Simulation summary

A Br atom (bonded to Ga of the surface; accepting 3 H bonds from O) of reacted HBr (split into Br (on Ga) and H (on O)) on OH-terminated β-Ga2O3(010) with 5.8 terminal and 5.8 bridging hydroxyls per nm² (coverage 0.73 × 10¹⁴ cm⁻²) was studied in r²SCAN+rVV10 (remark: other products may be lower), where its interatomic distance of the Br-Ga bond (adsorbate to substrate) equals 2.65 Å, its minimum H-to-acceptor distance in H-bonds accepted from oxygen donors equals 2.32 Å and its height z (z = 0 at the top heavy atom of the adsorbate-free surface) equals 0.4 Å.